Simulation summary

crystal & method & remark & segregation energy from the energetically most favorable site in bulk ruthenium (negative if exothermic) [eV] \\
\hline
B diffusion along the (11-22)[1-100] symmetric tilt grain boundary in hcp Ru & r2SCAN & this method missed its lab check & -1.52 \\